At the a collision-limit estimate on ωB97M-V//PBE0-D3(BJ) level, the gas-phase reaction GaCl3(PMe3) → GaCl3 + PMe3 (remark: not checked against measurements) shows an upper limit of log10 k∞ (k∞ in s⁻¹) at 200 °C of 2.2, an upper limit of log10 k∞ (k∞ in s⁻¹) at 300 °C of 5.0 and an upper limit of log10 k∞ (k∞ in s⁻¹) at 400 °C of 7.0.
At the ωB97M-V//ωB97X-D3(BJ) level, the abstraction TaF5(g) + H(g) → TaF4(g) + HF(g) (remark: this method missed its lab check on transition metals' reaction enthalpies; strong spin-orbit coupling is left out) shows an enthalpy of reaction at 298 K of 11.7 kJ mol⁻¹, a Δ_rG(100 °C, 1 bar) of -6.9 kJ mol⁻¹, a Δ_rG(200 °C, 1 bar) of -11.8 kJ mol⁻¹, a Δ_rG(300 °C, 1 bar) of -16.5 kJ mol⁻¹ and a Δ_rG(400 °C, 1 bar) of -21.0 kJ mol⁻¹.